Computed values

Formula; Functional; Remark; Diffusion barrier of the Be_RhV_Rh pair along [1-10] [eV]; Diffusion barrier of the Be_RhV_Rh pair along [33-2] [eV]; Migration activation energy Em of interstitial(cy) Be parallel to [1-10] [eV]; Migration activation energy Em of interstitial(cy) Be parallel to [33-2] [eV]
beryllium diffusion along the Σ11 (113)[1-10] symmetric tilt grain boundary in face-centered cubic rhodium; RPBE; the same calculation in r2SCAN missed its lab check; 1.01; 1.22; 2.26; 2.60